DFT results

Crystal & Space group & Case & Functional & Remark & Result \\
\hline
an isolated pair of neutral Li and Be atoms & - & lowest electronic state found, relative to the separate atoms & scalar-relativistic CCSD(T) & not checked against measurements & pair interaction energy at an interatomic distance of 0.05 Å 2667.6 eV; pair interaction energy at an interatomic distance of 0.07 Å 1734.1 eV; pair interaction energy at an interatomic distance of 0.1 Å 1069.9 eV; pair interaction energy at an interatomic distance of 0.125 Å 779.1 eV; pair interaction energy at an interatomic distance of 0.15 Å 596.1 eV; pair interaction energy at an interatomic distance of 0.2 Å 382.3 eV \\
ZrHfO4 & #7 & interstitial O, polar orthorhombic phase, Hf and Zr in alternate (001) planes, charge +1, spin 1/2, about C1 symmetry, nucleus: O with 2 Zr at 2.13 to 2.32 Å and 2 Hf at 2.15 to 2.23 Å, 2.57 Å from the atom with the most spin & hybrid DFT (HSE06) & this charge is never the stable one & ¹⁷O A_iso -3.59 MHz; uniaxial hyperfine constant b of the oxygen-17 nucleus (A∥ = a + 2b) -2.63 MHz; ¹⁷O quadrupole coupling constant -1.18 MHz; η 0.54; net spin within the atom's Voronoi cell 0.013 electrons; s-orbital spin population in the atom's PAW sphere 0.001 electrons \\
a Ga vacancy with added 2 H near the interface of amorphous HfO2 on amorphous InGa3Zn2O8 & - & 3.0 Å into the amorphous InGa3Zn2O8 from interface 1 & hybrid DFT (HSE06) & one site in one model; the passivant doesn't stay bonded at the defect; this method missed its lab check & 17O isotropic hyperfine interaction at the main spin-bearing atom, charge state +2 -49.3 MHz \\
Si(100)-(2×1):H with one H on each dimer atom & - & etch step (*Si)2(*SiH)SiF + HF(g) + HF(g) → (*Si)(*SiH)SiF2 + *SiH + HF(g) (HF breaking the Si-Si back bond, with a second HF as the proton's relay), A = 1.18 nm² per surface cell & ωB97M-V//r2SCAN+rVV10 with a CCSD(T) cluster correction & not checked against measurements & initial-state coadsorption energy E_coads for both molecules (negative values indicate binding) -0.70 eV; reaction energy from the separated reactants to the separated products -0.79 eV; ΔE_rxn (separated reactants → adsorbed products, before desorption) -1.02 eV; E_des of the gaseous product 0.24 eV \\